Simulation summary

[PET-MAD-S 1.6 (machine-learned potential)] Pb₂SSe [P2/m]: enthalpy of formation = -0.69 eV per atom
[PBE] AuBiS4 [P2/m] (remark: doubtful: it includes the strain energy of another functional's geometry): enthalpy of formation = -0.05 eV per atom
[PBE] FeAl [Pm-3m]: enthalpy of formation = -0.26 eV per atom [measured: formation enthalpy -51.1 kJ/mol (298 K)]
[PET-OMat-S (machine-learned potential)] Nb₈Ni₂GaSi [P422]: enthalpy of formation = -0.27 eV per atom